First-principles data

- bilayer of α-In2Se3-type Ga2S3 (fourfold side down) on α-In2Se3-type Ga2S3 (fourfold side up) sliding from AcBbA BcCaB to AcBbA CaAbC stacking, site order: bottom to top, uppercase = anion: DFT-LDA (remark: not checked against measurements) in-plane lattice constant held at the single-layer value 3.554 Å, change in the electrostatic potential step (top vacuum minus bottom vacuum) 31.3 mV, reversible 2D polarisation P_⊥ (half the absolute change in perpendicular dipole moment per unit area) 0.138 pC/m, τ_max for interlayer sliding 311 MPa, 2D elastic coefficient C11 for an individual layer 113.6 N/m, 2D elastic coefficient C12 for an individual layer 42.7 N/m
- α-In2Se3/α-In2Se3 bilayer (top layer fourfold side up, bottom layer fourfold side down) undergoing interlayer translation from AbBcA BaCcB to AbBcA CbAaC, under -1% biaxial strain, stacking listed bottom to top, anions in uppercase: r2SCAN+rVV10 (remark: not checked against measurements; a layer's own planes slip at some shifts, so it may keep its form only by symmetry) strained lattice constant a (fixed at the isolated layer's value at this strain) 3.987 Å, change in the electrostatic potential step (top vacuum minus bottom vacuum) -33.6 mV, reversible 2D polarisation P_⊥ (half the absolute change in perpendicular dipole moment per unit area) 0.149 pC/m, interlayer cohesive energy 16.21 meV Å⁻², τ_max for interlayer sliding 322 MPa
- 0°-aligned InSe bilayer with one layer shifting laterally from AbbA BccB to AbbA CaaC registry, compressed along the stacking direction at 8 GPa, stacking written bottom first, anions in caps: optB86b-vdW (remark: not checked against measurements) in-plane lattice constant held at the single-layer value 4.022 Å, change in the electrostatic potential step (top vacuum minus bottom vacuum) 20.6 mV, reversible 2D polarisation P_⊥ (half the absolute change in perpendicular dipole moment per unit area) 0.091 pC/m, 2D elastic coefficient C11 for an individual layer 52.7 N/m, 2D elastic coefficient C12 for an individual layer 14.4 N/m
- multilayer MoS2 with 6 layers ordered AbA, BcB, CaC, AbA, BcB, CaC from the bottom up, site order: bottom to top, uppercase = anion: r2SCAN+rVV10 in-plane lattice constant held at the single-layer value 3.171 Å, potential step ΔV (upper minus lower vacuum) -279.2 mV, out-of-plane dipole moment per unit area P_2D (positive upward) -2.472 pC/m
- 4-layer stack of BN in Ab Ca Ab Bc stacking, site order: bottom to top, uppercase = anion: rev-vdW-DF2 (remark: not checked against measurements) in-plane lattice constant held at the single-layer value 2.509 Å, interlayer binding energy per unit area per interface 21.15 meV Å⁻², potential step ΔV (upper minus lower vacuum) 141.3 mV, out-of-plane dipole moment per unit area P_2D (positive upward) 1.251 pC/m
- 5-layer stack of WSe2 in AbA CaC BcB CaC AbA stacking, site order: bottom to top, uppercase = anion: r2SCAN+rVV10 in-plane lattice constant held at the single-layer value 3.303 Å, potential step ΔV (upper minus lower vacuum) 0.0 mV, out-of-plane dipole moment per unit area P_2D (positive upward) 0.000 pC/m
- WS2 (5 ML, layer sequence AbA CaC AbA CaC AbA), site order: bottom to top, uppercase = anion: r2SCAN+rVV10 in-plane lattice constant held at the single-layer value 3.173 Å, potential step ΔV (upper minus lower vacuum) 0.0 mV, out-of-plane dipole moment per unit area P_2D (positive upward) 0.000 pC/m
- an antiparallel bilayer of HfS2 on GaS sliding from AbbA BaC to AbbA CbA stacking, sites lettered from the bottom, anions in capitals, strained to a common lattice: optB86b-vdW (remark: not checked against measurements) lattice constant a 3.602 Å, change in the electrostatic potential step (top vacuum minus bottom vacuum) -20.9 mV, reversible 2D polarisation P_⊥ (half the absolute change in perpendicular dipole moment per unit area) 0.093 pC/m